r2SCAN meta-GGA gives Zn6PbS6Se (R3m) (on the lattice of Zn6HgS6Se) (remark: without LO-TO splitting) a maximum zone-center phonon frequency (no LO-TO splitting) of 373 cm-1.
PET-OMat-S (machine-learned potential) gives Pb3SnSTeSe2 (Pmm2) (+1% uniaxial strain along [100]) (remark: without LO-TO splitting) a maximum zone-center phonon frequency (no LO-TO splitting) of 175 cm-1.